DFT results

crystal  symmetry  case  method  result  measured
Y$_2$TaNbO$_8$  C2, #5  -  r2SCAN  unit-cell edge length a 7.026 Å; b-axis lattice constant 10.98 Å; unit-cell edge length c 5.075 Å; β (conventional cell) 131.1 degrees  -
LaScTe  -  (100)-oriented film, thickness: approx. 9 Å, indexing: ordered cell  PBE  unit-cell edge length a 4.434 Å; b-axis lattice constant 8.584 Å; average nearest-neighbor distance ⟨d$_{NN}$⟩ 3.131 Å; thickness excluding van der Waals radii 6.812 Å  -
Li2IrReO6  R-3  -  PBE  unit-cell edge length a 5.143 Å; unit-cell edge length c 13.34 Å  -
RuIr2NiSi8  Cmmm  Ga substituting for Ir, 1 in 4  r2SCAN  unit-cell edge length a 7.949 Å; b-axis lattice constant 11.35 Å; unit-cell edge length c 3.939 Å; ⟨d⟩ from the doped site to its 8 NNs 2.588 Å; volume change per atom 1.519 %  -
zinc silicon nitride (ZnSiN$_2$)  P3m1, #156  sulfur on the nitrogen site (next to 1 Si), substituted fraction x = 1/18  PBEsol  unit-cell edge length a 3.074 Å; unit-cell edge length c 5.249 Å; mean nearest-neighbor distance d$_{NN}$ of the dopant site 2.082 Å; volume change per atom 3.070 %  -
Zr$_2$NbC$_2$N  P$\bar{3}$m1, #164  tungsten on the niobium site, substituted fraction x = 1/4  r2SCAN  unit-cell edge length a 3.249 Å; unit-cell edge length c 7.882 Å; ⟨d⟩ from the doped site to its 6 NNs 2.247 Å; volume change per atom -0.885 %  -
HfTiSn$_2$S$_8$  C2/m, #12  -  PBEsol  unit-cell edge length a 12.32 Å; b-axis lattice constant 7.293 Å; unit-cell edge length c 7.032 Å; β (conventional cell) 123.3 degrees  -
BC8 tin  -  -  r2SCAN  unit-cell edge length a 8.016 Å; ρ$_{calc}$ 6.124 g/cm³; average nearest-neighbor distance ⟨d$_{NN}$⟩ 2.840 Å; Sn–neighbour distance averaged over the 4 closest atoms 2.870 Å  Sn (white tin, I41/amd): density = 7.3 g/cm³ (293 K)
wurtzite AlAs  P63mc  -  PBEsol  unit-cell edge length a 4.007 Å; unit-cell edge length c 6.587 Å; ρ$_{calc}$ 3.695 g/cm³; average nearest-neighbor distance ⟨d$_{NN}$⟩ 2.457 Å; shortest interatomic distance d$_{min}$ 2.457 Å  AlAs (zincblende, F-43m): density = 3.76 g/cm³ (calculated from lattice parameter)
ordered ZnSe$_{0.5}$Te$_{0.5}$  R3m, #160  -  r2SCAN  unit-cell edge length a 4.170 Å; unit-cell edge length c 20.41 Å  -
ordered Hf$_{0.5}$Zr$_{0.5}$O$_2$  P2$_1$/c, #14  -  LDA  unit-cell edge length a 5.769 Å; b-axis lattice constant 4.798 Å; unit-cell edge length c 5.768 Å; ρ$_{calc}$ 7.513 g/cm³; average nearest-neighbor distance ⟨d$_{NN}$⟩ 2.065 Å; β (conventional cell) 112.5 degrees  -
NbCo$_2$  Fd$\bar{3}$m, #227  -  PBEsol  unit-cell edge length a 6.638 Å  a = 6.758 Å (C15 Cu2Mg type)